DFT results

## La4Rh4InGa (C2/m)
SOGGA results
remark: doubtful: it includes the strain energy of another functional's geometry
mixing energy relative to La$_{2}$Rh$_{2}$Ga and La$_{2}$Rh$_{2}$In in the Cmce structure: -2.071 meV per atom